DFT results

ωB97X-D3(BJ) gives gaseous CpH⁺ (doublet, cation of: cyclopentadiene) a lowest sum of Hirshfeld atomic charges over one CH group of 0.16 e, a most positive Hirshfeld charge on a single CH group of 0.23 e, a net charge on the CH2 group from Hirshfeld population analysis of 0.20 e, a lowest spin population on any one CH group from Hirshfeld analysis of 0.1, a maximum Hirshfeld spin population on a single CH group of 0.38 and a Hirshfeld spin on the CH2 unit of 0.05.